Computed values

Within AFQMC on cohesion (against r2SCAN), Ag₂SrAs₂O₇ (#5) is found to have a correction by AFQMC to the cohesive energy of 0.02 eV per atom.
BiGeSbO6 (P312) was studied in AFQMC on cohesion (against r2SCAN), where its correction by AFQMC to the cohesive energy equals 0.03 eV per atom.
Sc₂LiO₂N (#164) was studied in AFQMC on cohesion (against r2SCAN+rVV10), where its correction by AFQMC to the cohesive energy equals -0.20 eV per atom.
CaLi₄SeI₄ (#139) was studied in AFQMC on cohesion (against r2SCAN), where its correction by AFQMC to the cohesive energy equals 0.11 eV per atom.
Be₈SiC₅ (#119) was studied in AFQMC on cohesion (against r2SCAN), where its correction by AFQMC to the cohesive energy equals -0.16 eV per atom.
Within AFQMC on cohesion (against r2SCAN), GaInMgO₄ (#160) is found to have a correction by AFQMC to the cohesive energy of 0.00 eV per atom.
SrCa4O5 (I4/m) was studied in AFQMC on cohesion (against r2SCAN), where its correction by AFQMC to the cohesive energy equals -0.15 eV per atom.
α-B2O3 (P3121) was studied in AFQMC on cohesion (against r2SCAN), where its correction by AFQMC to the cohesive energy equals -0.09 eV per atom.
Cs8TeSe3 (I4/mmm) was studied in AFQMC on cohesion (against r2SCAN), where its correction by AFQMC to the cohesive energy equals 0.05 eV per atom.
Within AFQMC on cohesion (against r2SCAN+rVV10), HgZnAs4 (C2) is found to have a correction by AFQMC to the cohesive energy of -0.22 eV per atom.
GaHgTeSeI (#8) was studied in AFQMC on cohesion (against r2SCAN+rVV10), where its correction by AFQMC to the cohesive energy equals -0.09 eV per atom.
Within AFQMC on cohesion (against r2SCAN), rock-salt BeO is found to have a correction by AFQMC to the cohesive energy of -0.13 eV per atom.
ZrBaN₂ (#129) was studied in AFQMC on cohesion (against r2SCAN), where its correction by AFQMC to the cohesive energy equals 0.01 eV per atom.
Within AFQMC on cohesion (against r2SCAN), Ba3CaO4 (Amm2) is found to have a correction by AFQMC to the cohesive energy of -0.12 eV per atom.
Zn₃Be₃P₄ (#25) was studied in AFQMC on cohesion (against r2SCAN), where its correction by AFQMC to the cohesive energy equals -0.07 eV per atom.
BaCs₂Te₂O₈ (#8) was studied in AFQMC on cohesion (against r2SCAN), where its correction by AFQMC to the cohesive energy equals -0.01 eV per atom.